When CdS (P63mc) is measured, the band gap is 2.42 eV (bulk). Calculations on wurtzite cadmium sulfide with MS2 yield a calculated smallest direct gap of 1.518 eV.
With GGA-PBE, we obtain for Sr3Zr2HfO9 [P-3m1, No. 164] (remark: doubtful) a hole mass (harmonic mean over directions) of 1.281 m_e.
Calculations on AgSbTeSe [R3m] with r²SCAN yield a density of 6.962 g/cm³, a mean distance to the nearest neighbour of 2.918 Å, a lattice constant a of 4.225 Å, a lattice constant c of 20.19 Å and a mean distance from the Ag site to its 6 nearest neighbours of 2.936 Å.
Calculations on YAlO3 (yttrium orthoaluminate) [R32, No. 155] (uniaxial [0001] strain of -2%) with GGA-PBEsol (remark: without LO-TO splitting) yield a highest zone-center phonon frequency of 703 cm-1.
With HSE06, we obtain for YYbAl2O6 [P-3m1] (remark: 4f levels left out) a calculated smallest direct gap of 5.774 eV.
Calculations on Zr3TiO8 [P-43m] with GGA-PBEsol (remark: without LO-TO splitting) yield a highest zone-center phonon frequency of 725 cm-1.
Calculations on KInBrI [R3m, No. 160] (at a pressure of 1.5 GPa) with GLLB-SC yield a hole mass (harmonic mean over directions) of 1.207 m_e.
Calculations on Zr4Cu4HgGe [Cmmm] (+0.5% biaxial strain in the (010) plane) with GGA-PBEsol yield a volume of 16.8 Å³/atom.
With GGA-PBE, we obtain for Sc2CoGe2 [C2/m, No. 12] a lattice constant a of 10.04 Å, a lattice constant b of 4.028 Å, a lattice constant c of 9.638 Å and a β of the conventional cell of 118.2 °.
Calculations on MgHf2O5 [Cmcm] with WC (remark: doubtful) yield a mean electron effective mass of 0.48 m_e.
With GFN1-xTB (tight binding), we obtain for GaAl3P2As2 [Pm, No. 6] a volume of 21.8 Å³/atom.
Calculations on hexagonal-diamond Ge [P63/mmc] (-0.75% uniaxial strain along [11-20]) with GGA-PBE yield a lowest optical phonon at the zone centre (negative if imaginary) of 51.35 cm⁻¹.